Simulation summary

HfS2 (P-3m1) with 2.08% As substitution for S (6.2×10²⁰ cm⁻³), 3D bulk layered phase, charge-neutral ordered dopants, undoped r2SCAN+rVV10 cell, 3m dopant site by r²SCAN+rVV10 (remark: not checked against measurements) -> average As nearest-neighbor distance 2.661 angstrom, shift of As away from its nominal lattice site 0.17 angstrom, magnetic moment per dopant atom 1 Bohr magnetons, average nearest-neighbor distance of the replaced atom in the undoped crystal 2.539 angstrom